Calculated properties

monolayer of WS2, one impact of a neutral 50 eV Ar atom, incident along the normal, aimed at a point 0.1 Å from the highest atom, which is S, on a line that passes 0.10 Å from S at the top and 1.73 Å from W 1.6 Å below the top, slab at 0 K
functional: PBEsol molecular dynamics
remark: not checked against measurements; one trajectory, not a mean
greatest depth of the Ar (below the host's highest atom, negative above it): -0.61 Å
greatest recoil energy of any of the slab's atoms: 32.99 eV

CSi (F-43m), interstitial He at the Si core of the 90° Shockley partial, Burgers vector 1/6⟨112⟩, line along ⟨110⟩, glide plane (111), core structure: glide set, with the double-period reconstruction, one defect per 12.3 Å of line
functional: dielectric-dependent r²SCAN hybrid on r²SCAN geometries
remark: the same calculation in r2SCAN missed its lab check in Si
binding energy to the dislocation (positive if they attract, charge 0): 1.15 eV

adsorbed SiCl2 on the Si-terminated (110) surface of Mo3Si at a preadsorbed Si coverage of 14.8 atoms nm⁻², 1.35 nm² surface supercell
functional: optB88-vdW//rev-vdW-DF2
remark: the same calculation in rev-vdW-DF2 missed its lab check on clean surfaces; an adsorbed state may be short-lived; the layer has a lower arrangement that the search missed
adsorption energy (negative if bound): -1.85 eV
change in adsorption energy from the clean surface (positive if weaker): 0.48 eV

NH2/NH-terminated amorphous Si3N4 (4.3 NH2/nm², 4.3 NH/nm²), band of the antisymmetric N-H stretch of weakly hydrogen-bonded NH2 bonded to Si (one mode per cell) at the reacting site after the step N-H* + Hf(NMe2)4 → N-Hf(NMe2)3* + HNMe2, 1.2 nm² supercell
functional: r²SCAN+rVV10
remark: such values missed their lab check in r2SCAN+rVV10; one small patch, and a learned potential made the glass; the product may have lower forms; rough for a hydrogen-bonded group
anharmonic wavenumber (Morse estimate): 3394 cm-1

CH3OH on η2-CuAl(001), Al/Cu termination, axes chosen so that b < c < a
functional: r²SCAN+rVV10//rev-vdW-DF2
remark: the same calculation in rev-vdW-DF2 missed its lab check on binding energies
harmonic free energy of adsorption at 10 Pa (200 °C): 0.09 eV
harmonic free energy of adsorption at 10 Pa (300 °C): 0.33 eV
harmonic free energy of adsorption at 10 Pa (400 °C): 0.56 eV

bare monoclinic HfO2(-111), reaction MoCl5 → MoCl4* + Cl* (dissociative adsorption), 1.31 nm² cell
functional: ωB97M-V//r²SCAN+rVV10
remark: not checked against measurements; the product has a lower form
reaction energy (from the separated reactants to the product): -4.11 eV

hexagonal La2O3 (P-3m1), Bi on La's site, net spin 0 μB at charge +2 and 1 μB at charge +1
functional: HISS
remark: one charge is never the lowest (negative U); one vibration describes it poorly; such barriers missed their lab check, and real ones can be far lower
classical capture barrier from the configuration-coordinate curves (electron capture at charge +2): 1.02 eV
Marcus capture barrier (electron capture at charge +2): 0.26 eV

C_i near the a-Al2O3/a-InGaZn4O7 interface, 2.0 Å into the amorphous Al2O3 from interface 2, bonded to 1 Al + 2 O at charge +2, bonded to 2 Al + 1 O at charge 0, Fermi level at the VBM of amorphous InGaZn4O7, against graphite
functional: DFT-HSE06
remark: one site in one model; not checked against measurements
formation energy (charge 0): 5.47 eV